First-principles data

Br2 Cl2 Cs1 Lu1 [R3m, No. 160] by GGA-PBEsol → volume 32.4 Å3/atom
Ag1 Cu5 [R32, No. 155], constrained to the RhCu5 lattice by GGA-PBEsol → calculated energy band gap 0.00 eV